Calculated properties

clean (001) face of TiSi2 in the C54 structure, surface Ti atom (bonded to 8 Si, and to F of the adsorbate; 0.2 Å above the adsorbate-free surface's top heavy atom) beside reacted octafluorocyclobutane (split into F (on Ti), C4F5 (on Ti) and 2 × F (on Si and Ti)), coverage 0.64 per nm²
functional: RPBE ΔSCF on r²SCAN+rVV10 geometries
remark: its lab check passed, but had no case like this; the thin slab distorts; the surface is metastable, as it has a lower form; other products may be lower
Ti 2p3/2 BE shift from the substrate signal: 1.02 eV

bare TiN(100), surface Ti atom (bonded to 5 N, and to O of the adsorbate; 0.2 Å above the adsorbate-free surface's top heavy atom; one of 2 alike) beside reacted H2O2 (split into 2 × OH (on Ti)), coverage 0.86 per nm²
functional: PBEsol ΔSCF on r²SCAN+rVV10 geometries
remark: its lab check passed, but had no case like this; other products may be lower
Ti 2p3/2 BE shift from the substrate signal: 0.71 eV